DFT results

| Formula | Symmetry | Case | Method | Remark | Formation energy [eV] |
|---|---|---|---|---|---|
| TaNbMo5P7 | P3m1 | neutral P_i, 42-atom simulation cell, with respect to the elemental phases | PET-MAD-S 1.6 (machine-learned potential) | - | 4.1 |
| HfTa2Nb3N6 | P-6m2 | neutral Hf-on-Ta antisite, 48-atom cell, from the pure elements | DFT-r2SCAN | doubtful | -1.0 |